Simulation summary

LaAuS₂ (#12), (0 1 0) surface plane, 9.2 Å thick layer / PBEsol+D3(BJ) / electron affinity 3.46 eV
NaPSe₃ (#2), (1 0 0) surface plane, 5.9 Å thick layer / DFT-r2SCAN / electron affinity 4.03 eV
Li₃Ba₂NbN₄ (#15), (0 0 1) surface plane, 9.6 Å thick layer / DFT-PBEsol / electron affinity 1.36 eV
NiV₂F₁₂ (#2), two-dimensional (2D) nanosheet, 1 monolayer / LDA+U / electron affinity 6.75 eV
Zn₆Se₅Te (#157), (10-10) surface plane, 18.1 Å thick layer / DFT-HSE06 / electron affinity 3.56 eV
Ba₂NiB₂O₆ (#12), (0 1 0) surface plane, 7.9 Å thick layer / DFT-r2SCAN / electron affinity 3.39 eV
Ba₄Bi₂S (#12), (1 1 0) surface plane, 8.9 Å thick layer / DFT-PBEsol / electron affinity 2.21 eV
Rb₄IrO₄ (#12), (0 1 0) surface plane, 12.9 Å thick layer / HSE03 / electron affinity 2.32 eV
Al₂CO (#122), (1 1 0) surface plane, 9.4 Å thick layer / rVV10 / electron affinity 4.02 eV
CsRbHOCl (Cm), (010) surface, 12.9 Å film / PBEsol+D3(BJ) / electron affinity 1.42 eV
Rb₂KCoH₆ (#225), (1 1 0) surface plane, 8.8 Å thick layer / DFT-PBEsol / electron affinity 1.76 eV
SrIn₂I₄ (#12), (1 0 0) surface plane, 18.2 Å thick layer / PBEsol+D3(BJ) / electron affinity 3.28 eV
SrNiO₃ (#186), (10-10) surface plane, 9.3 Å thick layer / LDA+U / electron affinity 2.83 eV
Ba₂SrS₃ (#164), (10-10) surface plane, 3.8 Å thick layer / DFT-PBEsol / electron affinity 2.01 eV
Pb2OF2 (P42/nmc), (100) surface, 8.2 Å film / DFT-r2SCAN / electron affinity 2.64 eV
Ca₂SiS₄ (#70), (0 0 1) surface plane, 11.2 Å thick layer / N12 / electron affinity 3.07 eV
MgHg2ZnTe4 (R3m), (11-20) surface, 9.0 Å film / vdW-DF-cx / electron affinity 3.85 eV
BaSrSi (#62), (1 0 0) surface plane, 16.8 Å thick layer / DFT-HSE06 / electron affinity 1.48 eV
SrTeO₄ (#13), (0 1 0) surface plane, 12.1 Å thick layer / DFT-PBEsol / electron affinity 3.84 eV
Ba₄SbTe₂Cl (#139), (1 0 0) surface plane, 3.4 Å thick layer / N12 / electron affinity 1.94 eV
ordered Na₀.₈Li₀.₂I (#71), (1 0 0) surface plane, 4.4 Å thick layer / HSE12 / electron affinity 1.96 eV
LiVF4 (Cmmm), (010) surface, 10.0 Å film / DFT-r2SCAN / electron affinity 5.47 eV
SrOs₂O₆ (#162), (10-11) surface plane, 3.4 Å thick layer / vdW-DF3-opt2 / electron affinity 4.42 eV
ordered In₀.₅Ga₀.₅S (#15), (0 0 1) surface plane, 11.9 Å thick layer / WC / electron affinity 3.92 eV